the aqueous cleavage of the Ge-O bond of Ge(OH)3-OSi(OH)3 (a cluster model of SiGe's oxide) by HF2⁻ (3 further explicit waters, etchant at 1 mol/L, associative path) was studied in ωB97M-V/C-PCM//B3LYP-D4 (remark: this method missed its lab check), where its Gibbs energy change ΔG for forming the prereaction complex from the separated reactants at 25 °C equals 2.7 kJ mol⁻¹, its Gibbs free energy of the first transition state (Ge-F bond formation) relative to the separated reactants at 25 °C equals 8.4 kJ mol⁻¹, its free energy of the adduct intermediate relative to the isolated reactants at 25 °C equals -5.7 kJ mol⁻¹, its free energy of the second transition state (Ge–O bond breaking and hydrogen transfer) with respect to the isolated reactants at 25 °C equals 13.8 kJ mol⁻¹ and its free energy of the product complex with respect to the isolated reactants at 25 °C equals -21.9 kJ mol⁻¹.
Within ωB97M-V/C-PCM//B3LYP-D4, the aqueous cleavage of the Zr-O bond of ZrF3-OZr(OH)3 (a cluster model of ZrO2) by H2O2 (keeping its O-O bond) (3 further explicit waters, etchant at 1 mol/L, a path on which the metal first binds the new group) (remark: this method missed its lab check; includes the metal's uptake of water; the metal may hold too few waters; forms with a further bridge, which can be much lower, were left out) is found to have a Gibbs energy change ΔG for forming the prereaction complex from the separated reactants at 25 °C of -84.3 kJ mol⁻¹, a Gibbs free energy of the first transition state (Zr-O bond formation) relative to the separated reactants at 25 °C of -45.9 kJ mol⁻¹, a Gibbs free energy of the first intermediate (bond intact, new non-water ligand on the metal) relative to the separated reactants at 25 °C of -93.2 kJ mol⁻¹, a ΔG of TS2 vs. separated reactants (H transfer, 25 °C) of -90.0 kJ mol⁻¹, a relative Gibbs energy ΔG of INT2 (bond uncleaved, incoming non-water group bound to the metal, 25 °C, separated reactants as zero) of -131.8 kJ mol⁻¹ and a relative Gibbs energy of IM3 (bond unbroken, new non-aqua ligand on the metal center, separated reactants = 0, 25 °C) of -137.8 kJ mol⁻¹.